Computed values

With r2SCAN, we obtain for a neutral Ti vacancy in Ti2Cu [I4/mmm] (Ti-rich) (remark: ends as Cu on Ti's site beside a vacancy of Cu) a formation energy without structural relaxation of 3.18 eV and a change in net magnetisation of 0.0 μ_B.
With r2SCAN, we obtain for the (0 1 0) Ho3Ru2Ge3 surface [Cmcm] (2 Ho termination above 2 Ge) a surface energy σ of 1.1 J/m².
With r2SCAN+rVV10 with HSE06 band edges, we obtain for indium replacing tin in Sn5(BF4)F9 [P21/c] (4e site (0.38, 0.16, 1.0)) a (-1/+1) transition level above the valence band of 1.95 eV and a (-1/+1) transition level below the conduction band of 2.98 eV.
Calculations on the (0 2 1) FeCo6Al5 surface [Cmmm] (a half-occupied layer of Al termination above Co, Al, Co, Al, Co and Fe) with r2SCAN yield a m_loc of the uppermost Fe sites of 2.96 μ_B.
Calculations on the (1 1 0) Cr2Al surface [I4/mmm] (Cr2Al termination above Cr2Al) with r2SCAN yield a surface energy σ of 2.0 J/m².
Calculations on the (1 1 0) Zr4NbC4 surface [I4/m] (a half-occupied layer of Nb termination above ZrC) with r2SCAN yield an outward displacement of the outermost Nb atoms relative to the slab centre of -0.28 Å.
With r2SCAN+rVV10, we obtain for the (0 0 1) ordered Mg0.25Hg0.5Cd0.25Se surface [I-42m] (a half-occupied layer of Hg termination above 2 Se) a surface energy σ of 0.3 J/m².
With r2SCAN, we obtain for the carbon–oxygen anti-site defect pair in Ag2CO3 [P21/m] (charge: 0) (remark: ends as another defect, in which an exchanged atom lies far from the site that it was given) an energy required to interchange two atoms on nearby lattice sites of 12.00 eV.
With HSE06, we obtain for an indium interstitial in wolframite InNbO4 a (+2/+3) triple donor level above the valence band of 3.70 eV, a (+2/+3) triple donor level below the conduction band of 1.17 eV, a (+1/+2) double donor level above the valence band of 3.96 eV and a (+1/+2) double donor level below the conduction band of 0.92 eV.
With r2SCAN, we obtain for the (100) surface of CuZnCr4Se8 [F-43m] (ending in Cu over 2 Se and, on the other side, ending in 2 Se over Cr2Se2) an avg. surface energy γ_s of 0.59 J/m² and an average tensile surface stress (τ_11 + τ_22)/2 of 0.6 N/m.
Calculations on a random alloy of ZnGe0.75Si0.25P2 [I-42d] with r2SCAN yield a mean nearest-neighbor Ge–P bond distance of 2.33 Å and a mean nearest-neighbor Si–P bond distance of 2.27 Å.
Calculations on the (1 1 0) rock salt CaTe surface (CaTe termination above CaTe) with r2SCAN+rVV10 yield a calculated energy gap at the surface of 1.58 eV.
Calculations on an iodine interstitial in Li2(OH)I [Pnma] (at the chemical potential limit most favorable to the defect) with r2SCAN with HSE06 band edges yield a defect formation energy with E_F halfway between the VBM and CBM of 1.58 eV.
Calculations on the calcium-zinc pair (Ca_Ga–Zn_Ga) in beta-Ga2O3 [C2/m] with PBE0 yield a binding energy of the complex for Ca_Ga× + Zn_Ga× → (Ca_Ga-Zn_Ga)× (> 0 is attractive) of 0.38 eV, a binding energy of the complex for Ca_Ga′ + Zn_Ga× → (Ca_Ga-Zn_Ga)′ (> 0 is attractive) of 0.17 eV and a binding energy of the complex for Ca_Ga′ + Zn_Ga′ → (Ca_Ga-Zn_Ga)′′ (> 0 is attractive) of -0.40 eV.
Calculations on the (010) surface of CuGaTeSe [Cc] (ending in Cu over GaTeSe, from the bulk band edges) with HSE06 yield a conduction band minimum below the vacuum level of 4.0 eV.
With r2SCAN+rVV10, we obtain for HfS2 [R-3m] a single-layer ionization energy (IE) of 6.71 eV, a 1L electron affinity of 5.08 eV, a geometric thickness of one layer (without vdW radii) of 2.87 Å, a layer strain upon isolation from the bulk of 0.0 %, a bulk interlayer spacing of 5.94 Å and a shortest interlayer contact of 3.66 Å.